* Ia-3 In₂O₃ with 4.8×10²⁰ Tl atoms/cm³ occupying 1.56% of the In positions, uncharged dopants in a regular array, each next to 6 oxygen atoms, r2SCAN lattice as before doping, point symmetry 2 at the dopant, SOC ignored: LAK on r²SCAN geometries (remark: not checked against measurements; another form is close in energy, and other methods may prefer it) number of free carriers per dopant in the host's bands 0.00
* InAlP2 (P-4m2) with Ge on 3.12% of the P sites (6.8×10²⁰ cm⁻³), ordered alloy, periodic array of neutral dopants, at the undoped r2SCAN lattice, no spin-orbit coupling: DFT-r2SCAN (remark: not checked against measurements; one dopant per cell can't show mixed charge states) number of free carriers per dopant in the host's bands 0.00
* beta-Ga₂O₃ (C2/m) containing 3.2×10²¹ lanthanum atoms per cubic centimeter in place of 8.33% of its gallium atoms, ordered neutral dopants, site CN = 6 (O neighbors), undoped-host lattice (r2SCAN), w/o SOC: HSE06 on r²SCAN geometries (remark: not checked against measurements; the host is distorted throughout the cell) number of free carriers per dopant in the host's bands 0.00
* 4H-SiC:Pb (P63mc, 1.56% of C sites, [Pb] = 7.6×10²⁰ cm⁻³), dopants: neutral and periodic, site: hexagonal, neighbors: 4 Si, lattice: undoped r2SCAN, site symmetry: 3m, SOC: off: DFT-r2SCAN (remark: not checked against measurements; another form is close in energy, and other methods may prefer it) number of free carriers per dopant in the host's bands 0.00
* anatase TiO2 (I41/amd) with Sn on 6.25% of the Ti sites (1.8×10²¹ cm⁻³), periodic array of neutral dopants, at the undoped r2SCAN lattice, no spin-orbit coupling: DFT-r2SCAN (remark: not checked against measurements) number of free carriers per dopant in the host's bands 0.00
* GaAs:Y (F-43m, N_Y = 6.9×10²⁰ cm⁻³, 3.12% of Ga sites), periodically doped with neutral impurities, r2SCAN cell parameters from before doping, excluding SOC: LAK on r²SCAN geometries (remark: not checked against measurements) number of free carriers per dopant in the host's bands 0.00
* rutile GeO2 (P42/mnm) with Zr on 2.08% of the Ge sites (7.5×10²⁰ cm⁻³), periodic array of neutral dopants, at the undoped r2SCAN lattice, no spin-orbit coupling: DFT-r2SCAN (remark: not checked against measurements) number of free carriers per dopant in the host's bands 0.00
* 2H-MoTe2 (P63/mmc) with Br on 1% of the Te sites (2.6×10²⁰ cm⁻³), bulk layered crystal, periodic array of neutral dopants, at the undoped r2SCAN+rVV10 lattice, site symmetry m, no spin-orbit coupling: TASK on r²SCAN+rVV10 geometries (remark: not checked against measurements; another form is close in energy, and other methods may prefer it; one dopant per cell can't show mixed charge states) number of free carriers per dopant in the host's bands 0.00
* 2H-WSe2 (P63/mmc) with F on 6.25% of the Se sites (2.0×10²¹ cm⁻³), bulk layered crystal, periodic array of neutral dopants, at the undoped r2SCAN+rVV10 lattice, site symmetry m, no spin-orbit coupling: r²SCAN on r²SCAN+rVV10 geometries (remark: not checked against measurements; another form is close in energy, and other methods may prefer it; one dopant per cell can't show mixed charge states) number of free carriers per dopant in the host's bands 0.00
* 2H-WS₂ (P63/mmc) with a substitutional Fe_W density of 7.7×10²⁰ cm⁻³ (4.17% of the W sublattice), bulk layered host, neutral dopant superlattice, pristine r2SCAN+rVV10 lattice constants, dopant site symmetry -6m2, without spin-orbit coupling: TASK on r²SCAN+rVV10 geometries (remark: not checked against measurements; another form is close in energy, and other methods may prefer it; one dopant per cell can't show mixed charge states) number of free carriers per dopant in the host's bands 0.00
* beta-Ga₂O₃ (C2/m) containing 3.2×10²¹ vanadium atoms per cubic centimeter in place of 8.33% of its gallium atoms, ordered neutral dopants, site CN = 6 (O neighbors), undoped-host lattice (r2SCAN), w/o SOC: TASK on r²SCAN geometries (remark: not checked against measurements; one dopant per cell can't show mixed charge states) number of free carriers per dopant in the host's bands 0.00